Al2BiO6Y (R3, #146)
functional: HSE06
electronic part of the relative permittivity (εel): 4.62
min. optical phonon freq. (Γ point): 99 1/cm
highest Γ-point phonon frequency including LO–TO splitting: 764 1/cm

Ba2Ge (Pnma, #62)
functional: r²SCAN+rVV10
calculated VBM–CBM gap: 0.15 eV

Hg3I (Cmmm, #65)
functional: r²SCAN+rVV10
net magnetic moment μ: 0.00 μB/atom

As3CsGeO6 (R3, #146)
functional: G₀W₀@r²SCAN (with r²SCAN's spin-orbit coupling added)
calculated lowest direct G₀W₀ quasiparticle gap including SOC: 5.55 eV
calculated Eg,dir − Eg (G0W0+SOC): 0.05 eV

RbNaMg2F6 (Cmc21)
functional: r2SCAN
density ρ: 3.56 g/cc
energy relative to the most stable decomposition products: 31 meV per atom
cohesive energy per atom: 4.55 eV/atom

Ba2IrNbO6 (Fm-3m, #225), gap: HSE06, wavelength: 589, thickness: 500
functional: an independent-particle absorption spectrum (r²SCAN+rVV10, shifted to HSE06's gap)
reciprocal dispersive power: 13.2

CaCl2 (Pca21)
functional: r²SCAN+rVV10
formation enthalpy: -2.80 eV/atom
lab value: CaCl2 (Pnnm): formation enthalpy -2.746 eV/atom

Bi5CsTe8 (C2/m, #12)
functional: r²SCAN+rVV10
density ρ: 6.85 g/cc
energy relative to the most stable decomposition products: 19 meV per atom
cohesive energy per atom: 2.79 eV/atom